DFT results

## wurtzite-stannite Cu2HgSiSe4, Fe(Si), 1 in 4
DFT-LDA results
remark: doubtful: it includes the strain energy of another functional's geometry
substitution energy: 1.41 eV

## V2CS in P6_3/mmc, hexagonal, Mg(V), 1 in 16
HSE06 hybrid DFT results
substitution energy: 1.10 eV

## niobium in P6_3/mmc, hexagonal, Mo(Nb) (16-fold site), 1 in 36
DFT (PBEsol) results
substitution energy: 0.84 eV

## D019 MoCo3 in P63/mmc, Al substituting for Mo, 1 in 6
SevenNet-0 (machine-learned potential) results
substitution energy: -0.22 eV

## cubic perovskite cesium manganese chloride, Bi(Mn), 1 in 8
DFT (PBEsol) results
remark: doubtful
substitution energy: 1.88 eV

## chalcopyrite zinc tin arsenide, Pb(Sn), 1 in 8
HSE06 hybrid DFT results
substitution energy: 0.66 eV

## Y5Si3 in P6_3/mcm, hexagonal, Re(Si), 1 in 12
r2SCAN meta-GGA results
substitution energy: 2.93 eV

## Y2AuIn8 in Cmmm, orthorhombic, Zr(Y), 1 in 6
DFT (PBEsol) results
remark: doubtful
substitution energy: 1.22 eV